DFT results

According to PBE, a Zr substitutional on Ta in tantalum disilicide in No. 70 (with 25% zirconium) has a lattice parameter a of 4.879 Å, a b lattice parameter of 8.515 Å, a cell parameter along the c axis of 8.751 Å, an average bond length at the dopant site (14 nearest neighbors) of 2.914 Å and a volumetric strain based on volume per atom of 2.495 %.

At the PBEsol+D3(BJ) level, AuRbCl3 in No. 12 (remark: doubtful: it includes the strain energy of another functional's geometry) shows a formation energy from the elements of -1.1 eV atom⁻¹.

At the SevenNet-l3i5 (machine-learned potential) level, CsK3Br4 in Im-3m shows a volume of 36 A^3/atom.

At the LDA level, a neutral Zr vacancy in Zr4Co7Si6 in Im-3m (34-atom cell) shows a D(E) averaged from about 0.4 eV below to about 0.4 eV above E_F of 0.502 states/eV per atom.

At the PBE level, a MoTiN2(11-20) slab in No. 187 (film thickness 5.7 Å) (remark: doubtful: it includes the strain energy of another functional's geometry) shows a surface energy of 2.2 J m⁻².

At the PBE+D3(BJ) level, a freestanding sheet of 2H-tin(IV) sulfide in No. 164 (thickness of 3 layers) shows an E_vac − E_CBM of 5.2 eV. When SnS2 (P-3m1) is measured, the electron affinity is 4.16 eV (single crystal, 300 K, slight surface contamination, possible band bending, XPS and IPES).

At the PBE level, Cd8RbCsAs6 in No. 10 shows a volume of 29 A^3/atom.

At the SevenNet-l3i5+D3(BJ) (machine-learned potential) level, a neutral Ge monovacancy in germanium(IV) nitride in No. 220 (N-rich case, periodic cell with 28 atoms) shows an E_f of 8.3 eV.